{"compound": "hexagonal LuAuGe", "space_group": "P63mc, hexagonal", "system": "(0001)-plane biaxial strain: +4.5%, cell clamped out of plane", "method": "PET-OMAD-S (machine-learned potential)", "ΔE vs. the undeformed cell [meV atom⁻¹]": 59.93, "average in-plane normal stress (+ tensile, − compressive) [GPa]": 9.671}
{"compound": "Al", "space_group": "Fm-3m", "system": "-1.5% biaxial strain in the (001) plane", "method": "DFT (PBEsol)", "remark": "doubtful: the k-mesh, or the interpolation on it, may be too coarse", "ΔE vs. the undeformed cell [meV atom⁻¹]": 4.551, "average in-plane normal stress (+ tensile, − compressive) [GPa]": -2.163}
{"compound": "Ag", "system": "-3% (001) biaxial strain", "method": "PBE+D3(BJ)", "remark": "doubtful", "ΔE vs. the undeformed cell [meV atom⁻¹]": 9.174}
{"compound": "B2 LuAu", "space_group": "Pm-3m", "system": "+3% biaxial strain in the (001) plane", "method": "PBE+D3(BJ)", "remark": "doubtful", "ΔE vs. the undeformed cell [meV atom⁻¹]": 17.48}
{"compound": "CsCl-type CoAl", "system": "+1.5% (111) biaxial strain", "method": "EAM (force field)", "ΔE vs. the undeformed cell [meV atom⁻¹]": 4.249, "average in-plane normal stress (+ tensile, − compressive) [GPa]": 3.320}
{"compound": "GaAl2N3", "space_group": "P3m1", "system": "-3% biaxial strain in the (0001) plane, other dimensions held", "method": "DFT (PBE)", "ΔE vs. the undeformed cell [meV atom⁻¹]": 33.05, "average in-plane normal stress (+ tensile, − compressive) [GPa]": -16.61}
{"compound": "MgO", "system": "[001]–[110] shear strain: +2.25%", "method": "rigid-ion Morse (force field)", "ΔE vs. the undeformed cell [meV atom⁻¹]": 1.583, "tangential stress [GPa]": 2.366}
{"compound": "hexagonal LiO", "space_group": "P63/mmc", "system": "-3% biaxial strain in the (11-20) plane", "method": "DFT (PBEsol)", "ΔE vs. the undeformed cell [meV atom⁻¹]": 9.689, "average in-plane normal stress (+ tensile, − compressive) [GPa]": -6.128}